Calculated properties

A gold substitutional on zirconium in orthorhombic calcium zirconium trioxide (Pnma) (1 in 8) was studied in r²SCAN+D3(BJ)-ATM (remark: doubtful: it includes the strain energy of another functional's geometry), where its ΔE_sub equals 12.0 eV. Within r2SCAN, a neutral Si vacancy (site 4 of 9) in Sn7Si9 (Cm) (48-atom cell) is found to have a greatest distance moved by any host atom of 2.116 Å. Within MACE-MPA-0 (machine-learned potential), a (110) slab of tetragonal CsKPdH2 (I4mm) (12.0 Å film) is found to have an E_surf of 0.2 J m-2. Within r2SCAN, orthorhombic SrAl2S2Se2 (Cccm) is found to have a Θ_D (elastic) of 292.0 K. The (100) surface of LaRuGe3 (I4mm) (8.8 Å film) was studied in SG4, where its density of electronic states g(E) within roughly 0.2 eV on either side of the Fermi level equals 0.507 states/eV per atom. Within r2SCAN, a (101) slab of tetragonal Ti3Mo2Zn (P4/mmm) (9.0 Å film) is found to have an E_surf of 2.4 J m-2. Within HSE06, tetragonal SrNiSi3 (I4mm) (remark: doubtful: it includes the strain energy of another functional's geometry) is found to have a formation enthalpy of -0.4 eV atom⁻¹. A (11-20) slab of hexagonal InSnSb (P63mc) (6.4 Å film) was studied in PBEsol, where its density of electronic states g(E) within roughly 0.2 eV on either side of the Fermi level equals 0.166 states/eV per atom. A (100) slab of tetragonal TaMnPt2 (I4/mmm) (7.7 Å film) was studied in PBEsol, where its work function equals 4.7 eV. Zr3Ir2AuAl3 (P-62m) was studied in r2SCAN, where its length of lattice vector a equals 7.284 Å, its c equals 3.470 Å, its ρ equals 9.750 g/cm³, its average distance from each atom to its closest neighbor equals 2.704 Å and its minimum nearest-neighbour distance equals 2.630 Å. Within HSE06, a (11-20) slab of trigonal RuCo2Ag (P3m1) (5.3 Å film) is found to have a work function of 4.2 eV. Within HISS, the (010) surface of MgCN2 (Pnma) (8.1 Å film) is found to have a conduction band minimum below the vacuum level of 1.4 eV. Substitutional hafnium in face-centered cubic palladium (1 in 27) was studied in r2SCAN, where its length of lattice vector a equals 3.919 Å, its mean distance between the dopant and its 12 nearest neighbours equals 2.758 Å and its ΔV/V (per-atom volumes) equals 0.971 %. Within LDA, a silver substitutional on tungsten in tetragonal tungstia (P4/ncc) (1 in 8) (remark: doubtful: it includes the strain energy of another functional's geometry) is found to have a ΔE_sub of 13.0 eV. Within AM05, a neutral aluminum-on-titanium antisite defect (next to 2 Al and 10 Ti) in cubic Ti7Al (Fm-3m) (32-atom cell, Ti-rich) (remark: doubtful: it includes the strain energy of another functional's geometry) is found to have a defect formation energy of -0.2 eV. A neutral O vacancy (site 3 of 3) in SrVP2O8 (C2/m) (48-atom cell) was studied in HSE06 (remark: doubtful), where its calculated largest energy gap near the Fermi level equals 2.528 eV. A 2D slab of rhombohedral TaBSe (R-3m) (1 layer) was studied in rVV10, where its density of electronic states g(E) within roughly 0.2 eV on either side of the Fermi level equals 0.225 states/eV per atom. Within r2SCAN, rhombohedral La2Co3Ir (R-3m) is found to have a ρ of 10.81 g/cm³, an average distance from each atom to its closest neighbor of 2.740 Å, a length of lattice vector a of 5.173 Å, a c of 12.86 Å, a mean bond length at the Ir site for 6-fold coordination of 2.612 Å and a mean bond length at the Co site for 6-fold coordination of 2.595 Å. Within r2SCAN, a neutral manganese-on-iron antisite defect in tetragonal Mn2FeSi (I4/mmm) (32-atom cell) (remark: doubtful: the cell may not be fully relaxed) is found to have a net spin magnetic moment per cell of 60.25 Bohr magnetons and a maximum site-projected spin moment of 3.203 Bohr magnetons. As substituting for O (site 2 of 4) in Ti3SnO8 (P2) (1 in 16) was studied in HSE06, where its calculated largest energy gap near the Fermi level equals 1.608 eV and its calculated electronic gap between occupied and empty levels equals 0.000 eV. Within r2SCAN, a (010) slab of orthorhombic Pt5NiGe3 (Amm2) (5.8 Å film) is found to have a work function of 5.1 eV. Within r²SCAN+rVV10, Hf substituting for Nb in C14 NbCo2 (P63/mmc) (1 in 12) (remark: doubtful: it includes the strain energy of another functional's geometry) is found to have a ΔE_sub of -0.4 eV. Within r2SCAN, a lithium substitutional on copper in orthorhombic AgCuIn4 (Fmmm) (1 in 4) is found to have a length of lattice vector a of 9.546 Å, a lattice parameter b of 9.564 Å, a c of 11.24 Å, a mean distance between the dopant and its 10 nearest neighbours of 2.854 Å and a ΔV/V (per-atom volumes) of 0.974 %. Within TM, the neutral silver vacancy in trigonal BaSrAg2Zn2 (P-3m1) (24-atom cell, from the pure elements) (remark: doubtful: it includes the strain energy of another functional's geometry) is found to have a defect formation energy of 0.7 eV.